Calculated properties

thermal ALD of NiSi on Ni/Si-terminated NiSi(111) from Ni(Me-amd)2, then SiCl4, then H2, doses: 10 Pa for 2 s then 100 Pa for 10 s then 100 Pa for 10 s, with 5 s purges, Me-amd: N,N'-dimethylacetamidinate | a mean-field microkinetic model on r2SCAN+rVV10//rev-vdW-DF2 (worse than guessing on published processes) (remark: this model missed its lab check; growth from the precursor alone may be false; the precursor already loosens a ligand as it lands; the model has no sink for the precursor's carbon, so any that stays limits growth; unlimited, CVD-like growth from an endless supply of gas, off the film's composition, with solid C favoured) | net per-cycle Ni growth at 300 °C: 84 atoms/nm²